Compound  System  Method  Remark  Arrhenius parameter Ea for the rate constant from the adsorbed state at 250 °C [eV]  log10 of the first-order rate constant for reaction of the adsorbed species, in s⁻¹, at 250 °C  log10 of the back-reaction rate constant in s⁻¹ at 250 °C  log10 γ (γ = reaction probability per collision) at 250 °C
chlorinated monoclinic HfO2(-111), with 2.3 terminal Cl and 6.9 bridging Cl per nm²  reaction Mo(CO)6 → Mo(CO)5* + CO, 1.31 nm² cell, gas at 10 Pa  transition-state theory on HSE06-D3(BJ)//r2SCAN+rVV10  r2SCAN+rVV10 missed its lab check on sticking probabilities; includes the strain of a crowded layer  1.40  0.5  6.8  -11.4